First-principles data

bare CoSi2(111), ending in a Si-Co-Si trilayer, surface Si atom (bonded to 3 Co and 3 Si, and to Cl of the adsorbate; 0.1 Å below the adsorbate-free surface's top heavy atom) beside reacted GaCl3 (split into Cl2Ga (on Co and Si) and Cl (on Co and Si)), coverage 0.91 per nm² / r2SCAN+rVV10 (remark: other products may be lower) / shortest bond length Si-Co 2.22 Å / longest bond length Si-Co 2.34 Å / shortest bond length Si-Si 2.55 Å / longest bond length Si-Si 2.61 Å / bond length Si-Cl (to the adsorbate) 2.16 Å